We ran PBEsol on wurtzite AlN with 16.7% Sc on the cation sublattice, the Sc atoms occupying only every other basal plane (stress-free, Al40Sc8N48 cell, uniform polarization reversal through the layered hexagonal structure) and found that its P_s = ΔP/2 along the c axis is 123.3 μC/cm².

We ran PBE0-D3(BJ)//ωB97X-D3(BJ) on cleavage of the SiFI2–H bond in gas-phase SiHFI2 (remark: not checked against measurements) and found that its bond dissociation energy (BDE) at 0 K is 3.51 eV.

We ran PBEsol on diffusion of a vacancy on the Ru sublattice along the Σ3 [1-10] symmetric tilt GB with a (111) boundary plane in CsCl-type RuAl (remark: not checked against measurements) and found that its diffusion barrier along [1-10] is 2.17 eV, its diffusion barrier along [11-2] is 2.17 eV, its lowest-direction migration energy relative to bulk is -0.02 eV and its migration barrier in the easiest direction minus the bulk's, plus the segregation energy is -0.80 eV.

When MoO2Cl2 adsorbed on a full inhibitor layer of aniline (bound by aniline → C6H6N* + H*; 1.4 per nm²) on dehydrated a-SiO2 (1.4 free OH nm⁻², strained and exposed Si) (1.45 nm² cell, gas at 10 Pa) is calculated with transition-state theory on optB88-vdW//r2SCAN+rVV10 (remark: not checked against measurements; one patch of a glass that a learned potential made; the slab has a lower form; with estimated vibrations), the log10 θ_eq of the intact molecule at 400 °C, neglecting reactions is -8.9.

We ran scalar-relativistic r2SCAN on an isolated pair of neutral Rb and Nb atoms (lowest electronic state found, the interaction energy over the bare nuclei's repulsion) (remark: not checked against measurements) and found that its V(r)/[Z₁Z₂e²/(4πε₀r)] at a separation of 0.3 Å is 0.130, its V(r)/[Z₁Z₂e²/(4πε₀r)] at a separation of 0.35 Å is 0.101, its V(r)/[Z₁Z₂e²/(4πε₀r)] at a separation of 0.4 Å is 0.0812, its V(r)/[Z₁Z₂e²/(4πε₀r)] at a separation of 0.45 Å is 0.0666, its V(r)/[Z₁Z₂e²/(4πε₀r)] at a separation of 0.5 Å is 0.0529 and its V(r)/[Z₁Z₂e²/(4πε₀r)] at a separation of 0.6 Å is 0.0345.

We ran transition-state theory on HSE06-D3(BJ)//r2SCAN+rVV10 on the reaction GeH4(g) → GeH3* + H* (dissociative adsorption; GeH3 goes to the Si atom and H to the Ge atom) at two bonded surface atoms (bare Si and bare Ge) on H/Si(110) surface, H-covered everywhere but the reaction site (1.25 nm² cell) (remark: r2SCAN+rVV10 missed its lab check on barriers; a lower path may exist; one fragment hasn't reached its own site) and found that its common logarithm of the rate constant in s⁻¹ for the adsorbed reactant to cross the barrier at 800 °C is 9.9 and its common logarithm of the rate constant in s⁻¹ for the adsorbed reactant to cross the barrier at 1000 °C is 10.4.

When the aqueous cleavage of the In-O bond of In(OH)2(H2O)-OZn(OH)(H2O)2 (a cluster model of an oxide of In, Ga, Zn or Sn, such as IGZO or ITO) by OH⁻ (3 further explicit waters, etchant at 1 mol/L, hydrolysis) is calculated with ωB97M-V/C-PCM//B3LYP-D4 (remark: this method missed its lab check; the change with temperature is unreliable; the metal has fewer neighbors than in many solids, so may react far more easily than its film; the metal may hold too few waters; ωB97M-V's barriers on metals are below measured ones; forms with a further bridge, which can be much lower, were left out), the base-10 logarithm of the per-bond Eyring rate in s⁻¹ at 80 °C and an etchant concentration of 1 mol L⁻¹ is 6.3.

When nitrogen adatom layer on the CoSi(100) surface exposing both cobalt and silicon (1.17 nm² cell) is calculated with rev-vdW-DF2 (remark: not checked against measurements), the integral formation energy per adsorbate at 0.9 nm⁻², referred to gaseous N2 is -0.05 eV and the integral formation energy per adsorbate at 3.4 nm⁻², referred to gaseous N2 is 0.02 eV.

When the gas-phase insertion Pt(MeCp)(CH3)3 + SiH2 → Pt(SiH2CH3)(MeCp)(CH3)2 is calculated with PW6B95-D3(BJ)//ωB97X-D3(BJ) (remark: the same calculation in ωB97M-V missed its lab check on transition metals' reaction enthalpies), the Δ_rH(298 K) is -353.6 kJ mol⁻¹.

We ran r2SCAN+rVV10 on wurtzite-structure Ga0.75Sc0.25N with 12.5% of its cation sites occupied by B (stress-free, one quasi-random Ga30Sc12B6N48 cell) (remark: not checked against measurements) and found that its open-circuit longitudinal sound velocity along the c axis is 7.45 km/s.

When the gas-phase reaction MoOF4 + Si(NH2)(OSiH3)3 → MoO(NHSi(OSiH3)3)F3 + HF (second reactant: a molecular model of an amino group on oxide; surface modeled: silicon oxynitride) is calculated with PW6B95-D3(BJ)//ωB97X-D3(BJ) (remark: not checked against measurements; the new group bends back onto the metal, which a surface may not allow), the Δ_rH(298 K) is 1.6 kJ mol⁻¹.

We ran scalar-relativistic r2SCAN on an isolated system of one neutral phosphorus atom and one neutral molybdenum atom (lowest electronic state found, spin-unrestricted) (remark: spin-contaminated, so the true ground state's may differ) and found that its net number of unpaired electrons at 2 Å is 3.

When an O atom (bonded to 2 In and 1 Zn; 3.53 Å from the defect) at interstitial H (charge -1; as a hydroxyl; nearest metals Ga at 2.5 Å, Zn at 2.5 Å, Ga at 2.9 Å, Zn at 2.9 Å and Zn at 3.2 Å) in low-density a-InGaZnO4 (ρ = 4.75 g/cm³) is calculated with HSE06 on r2SCAN geometries (remark: such values missed their lab check; a learned potential made the glass; metals trap two of the electrons, and in HSE06 such forms are almost never as stable as charge +1; includes a lasting rearrangement of the glass), the ¹⁷O NMR quadrupolar coupling parameter C_Q is 5.53 MHz.

When the W_Hf defect in monoclinic hafnium(IV) oxide (net spin 2 μB at charge -2 and 1 μB at charge -3, in a metastable form at charge -3) is calculated with HISS (remark: one charge is never the lowest (negative U); the same atoms are lower as another defect; from an extrapolated curve; such barriers missed their lab check, and real ones can be far lower), the E_b (Marcus), electron capture, q = -2 is 0.26 eV.

When the CH3NHC* → CH3NC* + H* step on the Si-terminated RhSi(011) slab (MnP prototype, axes b < a < c) is calculated with harmonic transition-state theory on rev-vdW-DF2 (remark: this method missed its lab check on barriers), the log10 k_f(200 °C) in s⁻¹ is 4.2, the log10 k_f(300 °C) in s⁻¹ is 5.8, the log10 k_f(400 °C) in s⁻¹ is 6.9 and the log₁₀(k_−1/s⁻¹), reverse step, per site with θ = 1 for each reacting adsorbate, T = 300 °C is 4.2.

We ran PBEsol on the band of the bend of NH bonded to two Si (one mode per cell) at the reacting site after the step N-H* + SiMe3Cl → N-SiMe3* + HCl on β-Si3N4(0001) with 6.0 NH2/nm² and 6.0 NH/nm² (1.5 nm² cell) (remark: not checked against measurements; the product may have lower forms) and found that its IR band intensity per simulation cell (electric field along the surface normal) is 70 km/mol.

We ran r2SCAN on PBEsol geometries on randomly placed Si atoms on Ni sites in nickel monosilicide (space group Pnma, orthorhombic) (3.1 per 100 lattice sites, or 6% of the Ni sites) (remark: a cell changed shape, which a film might not allow) and found that its density of states at the Fermi level is 0.31 states/(eV atom).

When cyclo[CH(SiCl3)CHCHCHCH]* → Cp(ads) + SiCl3* on the Co/Si-terminated (110) surface of CoSi2 is calculated with harmonic transition-state theory on rev-vdW-DF2 (remark: this method missed its lab check on barriers), the log10 k_f(200 °C) in s⁻¹ is -2.8, the log10 k_f(300 °C) in s⁻¹ is 0.3, the log10 k_f(400 °C) in s⁻¹ is 2.5, the log₁₀(k_−1/s⁻¹), reverse step, per site with θ = 1 for each reacting adsorbate, T = 300 °C is -4.1 and the log10 of the reaction probability per incident gas molecule at 300 °C is -6.0.

When dissociative electron ionisation of an isolated PF2Cl molecule into PFCl⁺, atomic fluorine and 2 outgoing electrons is calculated with B2GP-PLYP-D3(BJ)//ωB97X-D3(BJ) (remark: not checked against measurements), the thermochemical reaction threshold ΔE(0 K) is 13.93 eV.

We ran r2SCAN+rVV10 on the reaction [C4H4N]* + Ru(tmm)(CO)3 → [C4H4N]Ru(tmm)(CO)2* + CO (Ru(tmm)(CO)3 = tricarbonyl(trimethylenemethane)ruthenium) at a full inhibitor layer of pyrrole (bound by pyrrole → C4H4N* + ½ H2; 3.9 per nm²), less one molecule per cell, on bare TiN(100) (1.78 nm² cell) (remark: not checked against measurements) and found that its E(adsorbed products) − E(separated reactants) is 0.33 eV and its reaction energy from the separated reactants to the separated products is 0.02 eV.

When *CH3OH → *CH3 + *OH on the Si-terminated (112) facet of tetragonal-phase WSi2 is calculated with harmonic transition-state theory on rev-vdW-DF2 (remark: this method missed its lab check on barriers; a structure isn't fully relaxed), the log10 k_f(200 °C) in s⁻¹ is 5.9, the log10 k_f(300 °C) in s⁻¹ is 7.3, the log10 k_f(400 °C) in s⁻¹ is 8.3, the log₁₀(k_−1/s⁻¹), reverse step, per site with θ = 1 for each reacting adsorbate, T = 300 °C is -13.4 and the log10 of the reaction probability per incident gas molecule at 300 °C is -3.1.

We ran TASK on r2SCAN+rVV10 geometries on a wurtzite-phase Al0.67Sc0.33N (0001) layer between two grounded Ti-terminated TiN (111) contacts (10 cation planes thick, ordered alloy with zigzag chains of the rarer cation, rock-salt TiN strained to fit the film, abrupt single-domain model) (remark: not checked against measurements; the electrode is strained by up to 5.6%) and found that its out-of-plane electric field in the film (negative when opposite to the polarization) is 5.3 MV/cm.

When a free-standing (001) film of 6 cation layers cut from polar orthorhombic (Pca21) ZrO2 (polar axis c, 1×2 cell, with 2 × (OH⁻ added on the positive face and H⁺ added on the negative face), doped with 2 Al for Zr and 1 O vacancy per 53 Å² cell, dopants in the outermost cation layer at the polarization's negative face) is calculated with r2SCAN on r2SCAN+rVV10 geometries (remark: the same calculation in r2SCAN+rVV10 missed its lab check; includes a lasting rearrangement of the host; the doped film is only metastable with the dopants in the middle), the ΔE_seg vs. mid-slab site (< 0 if segregation is favored) is -0.911 eV per Al.

We ran r2SCAN on an extra Si atom in amorphous Ta36Si14N50 (relaxed from the largest voids, mean over sites) (remark: a learned potential made the glass) and found that its net atomic charge of Si from Bader analysis, saddle point of the easiest hop is 1.51 e, its Si Bader volume in the transition state for the lowest-barrier migration hop is 11.0 Å³, its magnetic moment of Si at the saddle point of the lowest-barrier hop is 0.0 μB and its first-neighbor distance of Si at the saddle of the hop with the lowest activation energy is 1.73 Å.

When gaseous Ir(O2CH)2 (name: bis(formato)iridium) is calculated with ωB97M-V//ωB97X-D3(BJ) (remark: not checked against measurements), the IP_vert is 8.81 eV, the adiabatic IE is 8.72 eV and the vertical electron affinity (VEA) is 1.26 eV.

We ran harmonic transition-state theory on r2SCAN+rVV10//rev-vdW-DF2 on the decomposition of chemisorbed or physisorbed CH3C(CH3)N to surface-bound CH3C(CH2)N and H on Al/Ni-terminated NiAl(110) (remark: the same calculation in rev-vdW-DF2 missed its lab check on barriers) and found that its log10 k_f(200 °C) in s⁻¹ is 3.1, its log10 k_f(300 °C) in s⁻¹ is 4.9, its log10 k_f(400 °C) in s⁻¹ is 6.2 and its log₁₀(k_−1/s⁻¹), reverse step, per site with θ = 1 for each reacting adsorbate, T = 300 °C is 6.5.

We ran rev-vdW-DF2 on *CH3CCH3 + *O → *CH3CCH2 + *OH on W(110) (remark: this method missed its lab check) and found that its activation energy relative to the separately adsorbed reactants is 1.18 eV.

When [Cu(C2H3N3)(H2O)2]+ (solvent: water) (distorted T-shaped, singlet, ligand bound by 1 ring N, protonated at ring N; ligand, in any protonation state: 1,2,4-triazole) is calculated with B3LYP-D4/C-PCM with no outer waters, the distance from the most positive H to its bonded O atom is 0.971 Å, the zero-point energy correction is 288.2 kJ mol⁻¹ and the coordination number of the Cu center is 3.

We ran ωB97X-D3(BJ) on the transition state for the gas-phase protolysis reaction SiH2Cl2 + CH3CH(CH3)OH → SiH2ClOCH(CH3)2 + HCl (singlet path) and found that its abs(ν_imag) is 183 1/cm and its Hirshfeld charge of the first reactant fragment is -0.26 e.

We ran r2SCAN+rVV10//rev-vdW-DF2 on the reaction Pt(MeCp)(CH3)3* → Pt(cyclo[C(CH2)CHCHCHCH])(CH3)3* + H* on Si-terminated PtSi(011) (axes b < a < c) (remark: this method puts whole depositions too far uphill; a pose with a barely broken bond is lower) and found that its ΔE of reaction with adsorbates at infinite separation is -1.14 eV.

When the Sn_Si defect in disilicon dinitride oxide (space group Cmc21, orthorhombic) (charge -1, spin 1/2, about C1 symmetry, nucleus: N with 2 Si at 1.66 Å and 1 Sn at 2.07 Å, 2.07 Å from the atom with the most spin) is calculated with HSE06 (remark: this charge is never the stable one), the principal component of A(¹⁴N) with the smallest absolute value is 46.4 MHz, the ¹⁴N HFC principal value A_ii (second largest in magnitude) is 46.6 MHz, the ¹⁴N hyperfine A-tensor eigenvalue with the largest absolute value is 69.2 MHz and the core-polarization contribution to the ¹⁴N isotropic hyperfine coupling constant is -6.79 MHz.

We ran optB88-vdW//r2SCAN+rVV10 on an inhibitor layer of trimethoxy(propyl)silane (bound by Si(nPr)(OMe)3 → SiC6H15O3* + ½ H2) on bare Cu(111) (1.48 nm² cell) (remark: r2SCAN+rVV10 missed its lab check on layers' densities and losses; the full layer is bonded otherwise than a lone molecule; the full layer is unfavourable at 200 °C and 100 Pa; this layer may not form) and found that its number of molecules per unit area at saturation (until sites run out or further molecules gain over 0.5 eV less than the first) is 2.0 molecules per nm².